Calculated properties

α-cristobalite SiO2(101) with 4.9 single silanols per nm², band of the O-H stretch of OH bonded to Si (one mode per cell) at the reacting site before the step Ta-O-H* + HfCl4 → Ta-O-HfCl3* + HCl (earlier: TaCl5 binds at O-H and loses Cl as HCl, then H2O replaces the grafted group's Cl with OH, releasing HCl (four times)), 1.6 nm² cell by PBEsol (remark: not checked against measurements; rough, from few k-points) => IR band intensity per simulation cell (sum over both field directions parallel to the surface) 360 km/mol